Compound	Space group	Case	Functional	Remark	Result
FeB-type hafnium monosilicide	Pnma	neutral boron interstitial defect, supercell size: 32 atoms	PBE	-	density of states within about 0.4 eV of the Fermi level 0.325 states/eV per atom
Al₂C₂Ta₃Ti	P3m1	neutral titanium vacancy defect, supercell size: 32 atoms	PBEsol	-	density of states within about 0.4 eV of the Fermi level 0.338 states/eV per atom
MnCo6Pt	P4/mmm	-	r2SCAN	-	density of states within about 0.4 eV of the Fermi level 0.846 states/eV per atom; spin polarisation near the Fermi level -69.34 %; largest spin moment on one atom 3.353 μB
ThRu2B2	Fddd	neutral B vacancy, 30-atom cell	PBEsol	-	density of states within about 0.4 eV of the Fermi level 0.421 states/eV per atom
TiW6	Fmmm	-	PBE	-	density of states within about 0.4 eV of the Fermi level 0.612 states/eV per atom
TiMoN	I41md	Bi substituting for Mo, 10% Bi	PBEsol	-	density of states within about 0.4 eV of the Fermi level 0.680 states/eV per atom
C₅Nb₂Si₃	Cm	neutral silicon vacancy defect (site 2 of 2), supercell size: 30 atoms	r2SCAN+rVV10	-	density of states within about 0.4 eV of the Fermi level 0.300 states/eV per atom
N₂NbTa	Pmm2	carbon incorporated on the nitrogen sublattice (next to 4 Nb and 2 Ta), C doping level: 25%	PBEsol	-	density of states within about 0.4 eV of the Fermi level 0.335 states/eV per atom
PtSiSr	P2₁3	-	PBEsol	-	density of states within about 0.4 eV of the Fermi level 0.253 states/eV per atom
Ge₃W₂	I4/mmm	neutral germanium antisite on the tungsten site, supercell size: 25 atoms	SCAN	-	density of states within about 0.4 eV of the Fermi level 0.499 states/eV per atom
4H-elemental silver	P6₃/mmc	neutral silver interstitial, supercell size: 36 atoms	PBEsol	doubtful	density of states within about 0.4 eV of the Fermi level 0.246 states/eV per atom
As₃Ga₄In₂N₃	P3m1	neutral gallium vacancy defect (site 4 of 4), supercell size: 36 atoms	WC	-	density of states within about 0.4 eV of the Fermi level 0.236 states/eV per atom